Computed values

compound  space group  case  method  density of states within about 0.2 eV of the Fermi level [states/eV per atom]
Y4PtIn3  P4/mmm, #123  (110)-oriented surface, 12.5 Å thick  hybrid DFT (HSE06)  0.505